First-principles data

tetragonal C5 Mo1 Ti4 in I4/m was studied in DFT-HSE06, where its calculated energy gap equals 0.00 eV.
tetragonal P1 S4 Sc4 in I4/m was studied in DFT-r2SCAN, where its calculated energy gap equals 0.00 eV.